DFT results

r²SCAN+rVV10 shifted to the HSE06 gap gives AsCs3Te3 (space group #12) a RI (long-wavelength limit) of 2.22, a high-frequency dielectric constant ε∞ of 4.92, a refractive index at a wavelength of 589 nm of 2.56, a long-wavelength refractive-index anisotropy of 0.270, a double refraction for 589 nm light of 0.579 and a photon energy hν at the 1 per micron onset of direct absorption of 1.94 eV.
r²SCAN+rVV10 shifted to the HSE06 gap gives Br3F2HRb6 (space group #12) a RI (long-wavelength limit) of 1.59, a high-frequency dielectric constant ε∞ of 2.52, a refractive index at a wavelength of 589 nm of 1.61, a long-wavelength refractive-index anisotropy of 0.019, a double refraction for 589 nm light of 0.020 and an Abbe's number of 37.
r²SCAN shifted to the HSE06 gap predicts that Al2O4Pb (space group #40) has a RI (long-wavelength limit) of 1.84, a high-frequency dielectric constant ε∞ of 3.40, a refractive index at a wavelength of 589 nm of 1.88, a long-wavelength refractive-index anisotropy of 0.028, a double refraction for 589 nm light of 0.031 and an Abbe's number of 33. In the lab, Al2O4Pb (phase not stated) shows a refractive index of 1.91 (at 589 nm, middle principal value).
r²SCAN shifted to the HSE06 gap gives O4SmY (space group #8) a RI (long-wavelength limit) of 1.93, a high-frequency dielectric constant ε∞ of 3.73, a refractive index at a wavelength of 589 nm of 1.96, a long-wavelength refractive-index anisotropy of 0.128, a double refraction for 589 nm light of 0.138 and an Abbe's number of 46.
r²SCAN+U+rVV10 shifted to the HSE06 gap gives Cl8FeHg2K (space group #2) a RI (long-wavelength limit) of 1.94, a high-frequency dielectric constant ε∞ of 3.77, a refractive index at a wavelength of 589 nm of 2.03, a long-wavelength refractive-index anisotropy of 0.147, a double refraction for 589 nm light of 0.172 and an Abbe's number of 11.
r²SCAN shifted to the HSE06 gap gives InO6ScTl2 (space group #146) a RI (long-wavelength limit) of 2.26, a high-frequency dielectric constant ε∞ of 5.11, a refractive index at a wavelength of 589 nm of 2.43, a long-wavelength refractive-index anisotropy of 0.121, a double refraction for 589 nm light of 0.138 and a photon energy hν at the 1 per micron onset of direct absorption of 2.46 eV.
r²SCAN+rVV10 shifted to the HSE06 gap predicts that BeCl6GeNa2 (space group #146) has a RI (long-wavelength limit) of 1.74, a high-frequency dielectric constant ε∞ of 3.04, a refractive index at a wavelength of 589 nm of 1.78, a long-wavelength refractive-index anisotropy of 0.060, a double refraction for 589 nm light of 0.065 and an Abbe's number of 30.
r²SCAN shifted to the HSE06 gap predicts that IrO6Y2 (space group #136) has a RI (long-wavelength limit) of 2.48, a high-frequency dielectric constant ε∞ of 6.13, a refractive index at a wavelength of 589 nm of 2.91, a long-wavelength refractive-index anisotropy of 0.093, a double refraction for 589 nm light of 0.226 and a photon energy hν at the 1 per micron onset of direct absorption of 1.89 eV.
r²SCAN+U+rVV10 shifted to the HSE06 gap gives MnO8Re2 (space group #12) a RI (long-wavelength limit) of 2.05, a high-frequency dielectric constant ε∞ of 4.20, a refractive index at a wavelength of 589 nm of 2.12, a long-wavelength refractive-index anisotropy of 0.054, a double refraction for 589 nm light of 0.071 and an Abbe's number of 22.
r²SCAN shifted to the HSE06 gap predicts that BaF7Sb (space group #2) has a RI (long-wavelength limit) of 1.50, a high-frequency dielectric constant ε∞ of 2.24, a refractive index at a wavelength of 589 nm of 1.51, a long-wavelength refractive-index anisotropy of 0.021, a double refraction for 589 nm light of 0.022 and an Abbe's number of 85.
r²SCAN shifted to the HSE06 gap gives MgNa2O6Pt2 (space group #12) a RI (long-wavelength limit) of 2.12, a high-frequency dielectric constant ε∞ of 4.50, a refractive index at a wavelength of 589 nm of 2.19, a long-wavelength refractive-index anisotropy of 0.266, a double refraction for 589 nm light of 0.302 and an Abbe's number of 21.
r²SCAN+rVV10 shifted to the HSE06 gap predicts that Ag2Se3Sn (space group #36) has a RI (long-wavelength limit) of 3.06, a high-frequency dielectric constant ε∞ of 9.34, a refractive index at a wavelength of 589 nm of 2.72, a long-wavelength refractive-index anisotropy of 0.166, a double refraction for 589 nm light of 1.012 and a photon energy hν at the 1 per micron onset of direct absorption of 0.71 eV.
r²SCAN shifted to the HSE06 gap gives LaO9Ta3 (space group #12) a RI (long-wavelength limit) of 2.09, a high-frequency dielectric constant ε∞ of 4.38, a refractive index at a wavelength of 589 nm of 2.15, a long-wavelength refractive-index anisotropy of 0.008, a double refraction for 589 nm light of 0.011 and an Abbe's number of 27.
r²SCAN shifted to the HSE06 gap gives K3Nb2O9Pa (space group #164) a RI (long-wavelength limit) of 2.13, a high-frequency dielectric constant ε∞ of 4.54, a refractive index at a wavelength of 589 nm of 2.21, a long-wavelength refractive-index anisotropy of 0.002, a double refraction for 589 nm light of 0.005 and an Abbe's number of 20.
r²SCAN shifted to the HSE06 gap gives GeMn4S8 (space group #22) a RI (long-wavelength limit) of 3.01, a high-frequency dielectric constant ε∞ of 9.07, a refractive index at a wavelength of 589 nm of 3.16, a long-wavelength refractive-index anisotropy of 0.372, a double refraction for 589 nm light of 0.781 and a photon energy hν at the 1 per micron onset of direct absorption of 1.12 eV.
r²SCAN+rVV10 shifted to the HSE06 gap gives C18H14N4O6Zn (space group #2) a RI (long-wavelength limit) of 2.09, a high-frequency dielectric constant ε∞ of 4.35, a refractive index at a wavelength of 589 nm of 2.49, a long-wavelength refractive-index anisotropy of 1.012, a double refraction for 589 nm light of 1.730 and a photon energy hν at the 1 per micron onset of direct absorption of 2.26 eV.
r²SCAN shifted to the HSE06 gap gives MgNOSc (space group #123) a RI (long-wavelength limit) of 2.34, a high-frequency dielectric constant ε∞ of 5.49, a refractive index at a wavelength of 589 nm of 2.78, a long-wavelength refractive-index anisotropy of 0.389, a double refraction for 589 nm light of 0.926 and a photon energy hν at the 1 per micron onset of direct absorption of 2.01 eV.
r²SCAN+rVV10 shifted to the HSE06 gap gives CdCN3H6Br3 (space group #15) a RI (long-wavelength limit) of 1.79, a high-frequency dielectric constant ε∞ of 3.19, a refractive index at a wavelength of 589 nm of 1.82, a long-wavelength refractive-index anisotropy of 0.107, a double refraction for 589 nm light of 0.113 and an Abbe's number of 30.
r²SCAN shifted to the HSE06 gap gives Ba2ILiO6 (space group #225) a RI (long-wavelength limit) of 1.88, a high-frequency dielectric constant ε∞ of 3.53, a refractive index at a wavelength of 589 nm of 1.91, an Abbe's number of 47, a photon energy hν at the 1 per micron onset of direct absorption of 4.94 eV and a computed absorption onset energy minus bandgap of 0.73 eV.
r²SCAN shifted to the HSE06 gap gives CsRbCd2F6 (space group P4/mmm) a RI (long-wavelength limit) of 1.53, a high-frequency dielectric constant ε∞ of 2.35, a refractive index at a wavelength of 589 nm of 1.54, a long-wavelength refractive-index anisotropy of 0.000, a double refraction for 589 nm light of 0.000 and an Abbe's number of 74.
r²SCAN shifted to the HSE06 gap predicts that BO3PSr3 (space group #194) has a RI (long-wavelength limit) of 2.11, a high-frequency dielectric constant ε∞ of 4.43, a refractive index at a wavelength of 589 nm of 2.24, a long-wavelength refractive-index anisotropy of 0.073, a double refraction for 589 nm light of 0.112 and an Abbe's number of 10.
r²SCAN shifted to the HSE06 gap gives HfRuTe (space group #216) a RI (long-wavelength limit) of 3.88, a high-frequency dielectric constant ε∞ of 15.1, a refractive index at a wavelength of 589 nm of 4.41, a photon energy hν at the 1 per micron onset of direct absorption of 0.89 eV, a computed absorption onset energy minus bandgap of 0.14 eV and a photon energy hν at the 10 per micron onset of direct absorption of 2.55 eV.
r²SCAN+rVV10 shifted to the HSE06 gap predicts that CaI8Na6 (space group #225) has a RI (long-wavelength limit) of 1.86, a high-frequency dielectric constant ε∞ of 3.47, a refractive index at a wavelength of 589 nm of 1.91, an Abbe's number of 25, a photon energy hν at the 1 per micron onset of direct absorption of 4.89 eV and a computed absorption onset energy minus bandgap of 0.02 eV.
r²SCAN+rVV10 shifted to the HSE06 gap predicts that ordered Rb0.2K0.8Br (space group #71) has a RI (long-wavelength limit) of 1.61, a high-frequency dielectric constant ε∞ of 2.59, a refractive index at a wavelength of 589 nm of 1.63, a long-wavelength refractive-index anisotropy of 0.001, a double refraction for 589 nm light of 0.001 and an Abbe's number of 39.
r²SCAN+rVV10 shifted to the HSE06 gap predicts that ordered Na0.6Li0.4Br0.6Cl0.4 (space group #139) has a RI (long-wavelength limit) of 1.66, a high-frequency dielectric constant ε∞ of 2.74, a refractive index at a wavelength of 589 nm of 1.68, a long-wavelength refractive-index anisotropy of 0.006, a double refraction for 589 nm light of 0.005 and an Abbe's number of 39.
r²SCAN+rVV10 shifted to the HSE06 gap gives I3K7O2 (space group #65) a RI (long-wavelength limit) of 1.74, a high-frequency dielectric constant ε∞ of 3.01, a refractive index at a wavelength of 589 nm of 1.79, a long-wavelength refractive-index anisotropy of 0.026, a double refraction for 589 nm light of 0.036 and a photon energy hν at the 1 per micron onset of direct absorption of 2.62 eV.
r²SCAN+rVV10 shifted to the HSE06 gap gives Br6CsGeTb (space group #149) a RI (long-wavelength limit) of 1.88, a high-frequency dielectric constant ε∞ of 3.52, a refractive index at a wavelength of 589 nm of 1.94, a long-wavelength refractive-index anisotropy of 0.035, a double refraction for 589 nm light of 0.048 and an Abbe's number of 18.
r²SCAN shifted to the HSE06 gap gives ordered PbZr0.25Ti0.75O3 (space group #107) a RI (long-wavelength limit) of 2.35, a high-frequency dielectric constant ε∞ of 5.54, a refractive index at a wavelength of 589 nm of 2.44, a long-wavelength refractive-index anisotropy of 0.008, a double refraction for 589 nm light of 0.002 and an Abbe's number of 22.
r²SCAN shifted to the HSE06 gap + spin-orbit coupling gives Pb2S3Sr (space group #71) a RI (long-wavelength limit) of 3.16, a high-frequency dielectric constant ε∞ of 10.0, a refractive index at a wavelength of 589 nm of 3.66, a long-wavelength refractive-index anisotropy of 0.366, a double refraction for 589 nm light of 0.381 and a photon energy hν at the 1 per micron onset of direct absorption of 1.41 eV.
r²SCAN shifted to the HSE06 gap gives LuO6Y3 (space group #5) a RI (long-wavelength limit) of 1.90, a high-frequency dielectric constant ε∞ of 3.59, a refractive index at a wavelength of 589 nm of 1.92, a long-wavelength refractive-index anisotropy of 0.001, a double refraction for 589 nm light of 0.002 and an Abbe's number of 46.
r²SCAN+rVV10 shifted to the HSE06 gap predicts that Cl6Cs2GdK (space group #225) has a RI (long-wavelength limit) of 1.59, a high-frequency dielectric constant ε∞ of 2.53, a refractive index at a wavelength of 589 nm of 1.61, an Abbe's number of 55, a photon energy hν at the 1 per micron onset of direct absorption of 6.54 eV and a computed absorption onset energy minus bandgap of 0.07 eV.
r²SCAN shifted to the HSE06 gap gives Na2PdIn2O6 (space group C2/m) a RI (long-wavelength limit) of 2.07, a high-frequency dielectric constant ε∞ of 4.27, a refractive index at a wavelength of 589 nm of 2.15, a long-wavelength refractive-index anisotropy of 0.236, a double refraction for 589 nm light of 0.281 and an Abbe's number of 16.